DFT results

gaseous Nb(NtBu)(NEt2)⁺, doublet, rearranged, cation of: (tert-butylimido)(diethylamido)niobium; ωB97X-D3(BJ); shortest d(Nb–N) 1.714 Å
CsCl-type AlSc, r2SCAN-relaxed structure; PBEsol; ρ₀ × λ, isotropic constant electron mean free path 19.7 ×10⁻¹⁶ Ω m²
tetragonal (P42/nmc) HfO2 with Y on 12.5% of the cation sites, Ce on 6.25% of the cation sites and compensating vacancies on 3.12% of the O sites, stress-free, one quasi-random Hf26Y4Ce2O62 cell; r²SCAN (remark: not checked against measurements; the tetragonal cell is distorted, and is tetragonal only on average); ε<sub>∞</sub> (mean) 4.74
complex of one oxygen vacancy and 2 fluorine atoms near the a-HfO<sub>2</sub>/a-InGa<sub>3</sub>Zn<sub>2</sub>O<sub>8</sub> interface, 5.8 Å from interface 1 on the amorphous HfO<sub>2</sub> side; HSE06 (remark: one site in one model; a lower structure may be missing; not checked against measurements); binding energy of 2 F relative to free atoms (positive = bound), with the Fermi level at the valence band maximum of amorphous InGa<sub>3</sub>Zn<sub>2</sub>O<sub>8</sub> 3.21 eV; −ΔE for the capture of 2 free F atoms, E<sub>F</sub> at midgap of a-InGa<sub>3</sub>Zn<sub>2</sub>O<sub>8</sub> 6.07 eV; total detachment energy of 2 F to free atoms, Fermi level at the conduction band edge of amorphous InGa<sub>3</sub>Zn<sub>2</sub>O<sub>8</sub> 8.93 eV